crystal  symmetry  theory  theoretical minimum direct band gap [eV]
Fe4 Mg1 Mn1 O8  R3m, no. 160  r2SCAN+U  0.96